Computed values

L10 CuPd by r²SCAN (remark: doubtful: the cell and its end members may not have kept one structure) => mixing energy relative to Pd and Cu in the Fm-3m structure -125.2 meV atom⁻¹